Simulation summary

PET-OMat-S (machine-learned potential) run on Co4Ni5PtCu2 [I4/mmm] finished: shear modulus (VRH average) = 88.67 GPa, Young's modulus (Voigt–Reuss–Hill average) = 229.0 GPa, highest Gamma-point phonon wavenumber of the calculated cell = 270.7 1/cm, mixing enthalpy with respect to P4/mmm Co₂Pt₃Cu and P4/mmm Co₂Ni₃Cu = -3.297 meV per atom, VRH Poisson's ratio = 0.291, longitudinal wave velocity of the polycrystalline aggregate = 5.403 km/s
HSE06 run on Ba₃CaTa₂O₉ [P-3m1] finished: theoretical electronic band gap = 4.89 eV
PBEsol run on Mg5ZnO6 [P4/mmm], +3% biaxial strain in the (001) plane finished: theoretical electronic band gap = 2.73 eV
HSE06+D3(BJ) run on ordered In₀.₅Ga₀.₅S [R3m] (remark: without LO-TO splitting) finished: top zone-centre optical mode = 350 1/cm